First-principles data

At the r²SCAN level, an InZr4Sc(010) slab (space group Cmmm) (slab thickness = 7.1 Å) shows a density of states within about 0.2 eV of the Fermi level of 1.817 states/eV per atom.

According to r²SCAN, an yttrium-for-Cm substitution in CmO2 (space group Fm-3m) (1 out of 8) (remark: doubtful) has a density of states within about 0.4 eV of the Fermi level of 0.561 states/eV per atom and a spin polarisation near the Fermi level of 100 %.

At the revTPSS level, a nanosheet of Pd2Se3 (space group Cmcm) (1L nanosheet) shows an electron affinity of 4.26 eV.

At the HISS+SOC level, a nanosheet of WTe2 shows a computed widest gap near the Fermi level of 1.117 eV and a computed gap between filled and empty levels of 1.117 eV.

According to GGA-PBEsol, LaZr2Sn (space group Cmcm) (remark: without LO-TO splitting) has a top optical phonon of 203 cm⁻¹.

At the GGA-PBEsol level, the (010) surface of Sr6S5Se (space group C2/m) (19.1 Å film) shows a surface energy of 0.91 J/m².

According to PET-OMat-S (machine-learned potential), SiGe3 (space group I-42d) has an energy of formation of 0.01 eV per atom.

According to MS0, Ca substituting for Ba (9-fold site) in Ba5V5O14 (space group P-3m1) (1 in 5) has a density of states within about 0.4 eV of the Fermi level of 0.233 states/eV per atom, a spin polarisation near the Fermi level of 99.32 %, a net spin moment of the cell of 7.002 μB and a largest spin moment on one atom of 2.139 μB.

According to HISS, a Bi2In2Ba2P(010) slab (space group C2/m) (slab thickness = 6.5 Å) has a computed band gap of 0.00 eV.

At the r2SCAN+SOC level, AuLaCaGe (space group F-43m) shows a density of states within about 0.4 eV of the Fermi level of 0.282 states/eV per atom.

At the GGA-PBEsol level, Fe2Ni5 (space group R-3m) (remark: without LO-TO splitting) shows a top optical phonon of 306 cm⁻¹.

At the HSE level, IrCuS2 (space group P21/m) shows a computed smallest direct gap of 2.108 eV.

At the v2-sregTM level, AgPd2W (space group P4/mmm) shows a density of states within about 0.4 eV of the Fermi level of 0.548 states/eV per atom.

According to OFR2, TiNb3Al12 (space group Im-3m) has a density of states within about 0.4 eV of the Fermi level of 0.538 states/eV per atom and an energy of mixing from TiAl3 and NbAl3 in the Pm-3m structure of -0.049 meV/atom.

At the GGA-PBEsol level, a neutral N interstitial in YbPtSb (space group F-43m) (24-atom cell, from the pure elements) shows a defect formation energy of 1.39 eV.

According to DFT-LDA, Zn3NiPt (space group C2/c) has a density of states within about 0.2 eV of the Fermi level of 0.299 states/eV per atom.

At the r2SCAN+D3(BJ) level, a nanosheet of TiS2 (space group R3m) (5-layer) shows a mean distance to the nearest neighbour of 2.435 Å, a height between the outermost atoms of 27.05 Å and a mean spacing of the layers of 6.013 Å.

According to OFR2, a neutral missing nitrogen atom in AuNiSr2N (space group P4/mmm) (30-site supercell) has a density of states within about 0.4 eV of the Fermi level of 0.545 states/eV per atom.

At the r²SCAN level, a Co5Zr4Sc(101) slab (space group P4/mmm) (slab thickness = 9.2 Å) shows a mean distance to the nearest neighbour of 2.632 Å, a distance between the film's outermost nuclei of 8.528 Å and a shortest distance between two atoms of 2.479 Å.

According to HSEsol, the (101) surface of LaCu2Zn4 (space group I4/mmm) (4.0 Å film) has a density of states within about 0.2 eV of the Fermi level of 0.511 states/eV per atom.

At the r²SCAN level, a ZnRhCa(010) slab (space group Pnma) (slab thickness = 4.4 Å) shows a surface energy of 0.91 J/m².

According to GGA-PBEsol, a cadmium-for-thallium substitution in HgTlAsS3 (space group Cmce) (25% Cd doping) (remark: doubtful) has a net spin moment of the cell of 0.110 μB and a largest spin moment on one atom of 0.032 μB.

According to HSE, the (0001) surface of Ta5Mo2 (space group R-3m) (19.5 Å film) has a computed band gap of 0.00 eV.

According to r2SCAN+SOC, InNaFr2F6 (space group Fm-3m) has a computed smallest direct gap of 5.620 eV.

According to GGA-PBEsol, an Al7Co2Fe2(100) slab (space group C2/m) (slab thickness = 8.9 Å) has a surface energy of 2.46 J/m².

At the r2SCAN+D3(BJ)-ATM level, a Ti5GeSb2(101) slab (space group I4/mcm) (slab thickness = 11.5 Å) shows a computed band gap of 0.00 eV.

According to HSE, Li2RbF3 (space group I4/mmm) has a computed band gap of 9.31 eV.

At the GGA-PBEsol level, a palladium-for-zirconium substitution (8-fold site) in Mn5Si3-type Zr5Si3 (1 out of 20) shows a density of states within about 0.4 eV of the Fermi level of 0.584 states/eV per atom.

According to HSE06+D3(BJ), Y2I3 (space group C2/m) has a computed widest gap near the Fermi level of 0.942 eV and a computed gap between filled and empty levels of 0.942 eV.

According to HSE03, a Ba2GeO2Te2(010) slab (space group P21/m) (slab thickness = 9.6 Å) has a computed smallest direct gap of 1.993 eV.

At the HSE12 level, a neutral missing bismuth atom in BiLaO3 (space group R-3) (30-site supercell) shows a computed gap between filled and empty levels of 1.488 eV, a net spin moment of the cell of 1 μB and a largest spin moment on one atom of 0.175 μB.

According to MVS, a vanadium-for-polonium substitution in Rb2PoCl6 (space group I4/m) (1 out of 4) has a net spin moment of the cell of 1.008 μB and a largest spin moment on one atom of 1.059 μB.